rhombohedral Al4ScCa (R-3m, no. 166) / anisotropic Eliashberg theory in PBEsol / anisotropic Eliashberg Tc 0.0 K
Rb4TiO4 (I-4) / r2SCAN / density 3.64 g/cm³ / E_hull (compound itself excluded from the hull) 84 meV per atom / E_coh per atom 4.25 eV per atom
rock-salt lanthanum monoxide / r²SCAN+rVV10 / magnetic moment per atom 0.00 μ_B/atom
tetragonal Bi2YO4Cl (P4/mmm, no. 123) / optB86b-vdW / formation energy from the elements -2.22 eV per atom
monoclinic FeLiSi (P21/m, no. 11) / r2SCAN / atomic volume 13.6 Å3/atom
orthorhombic MgLi2H4 (Cmmm, no. 65) / r2SCAN / formation energy from the elements -0.34 eV per atom
orthorhombic CuBiS2 (Pnma, no. 62) / r²SCAN+rVV10 / average electron effective mass 0.59 m_e
orthorhombic indium(II) sulfide / HSE06 / calculated energy band gap 1.48 eV; vs expt.: band gap = 2.07 eV (β, orthorhombic, indirect)
YZr2H3 (P4/nmm) / r2SCAN (remark: the magnetic order is undecided) / magnetic moment per atom 0.00 μ_B/atom
trigonal Zn2CaP2 (P-3m1, no. 164) / r²SCAN, of the electrons alone, at long wavelengths / birefringence Δn 0.059 / index of refraction 3.106
tetragonal NbLaSrO4 (I4mm, no. 107) / r²SCAN+rVV10 / largest atomic magnetic moment 0.53 μB / magnetisation μ0M 0.00 T / abs((N_↑ − N_↓)/(N_↑ + N_↓)) at EF 0.0 % / FM stabilisation energy against the most favourable competing order -19 meV per magnetic atom
monoclinic LaIBr2 (P21/m, no. 11) / r²SCAN+rVV10 / atomic volume 33.3 Å3/atom
orthorhombic Pd6SiP (Amm2, no. 38) / r²SCAN, from the optical spectrum / intraband plasma frequency 4.85 eV
orthorhombic Cu2MgB2O6 (Pnnm, no. 58) / r2SCAN / largest atomic magnetic moment 0.68 μB / magnetisation μ0M 0.00 T / FM stabilisation energy against the most favourable competing order -37 meV per magnetic atom
cubic ZnOsSc2 (Fm-3m, no. 225) / PBEsol / resistivity of a square wire of width 8 nm at 300 K 27.4 uOhm cm
orthorhombic InPb2TlS4 (Cmmm, no. 65) / r²SCAN, of the electrons alone, at long wavelengths / birefringence Δn 0.210 / index of refraction 3.396